Computed values

CsKLiAlH6 [F-43m] was studied in r2SCAN (remark: doubtful: the cell and its end members may not have kept one structure), where its energy of mixing from K2LiAlH6 and Cs2LiAlH6 in the Fm-3m structure equals 20.02 meV/atom.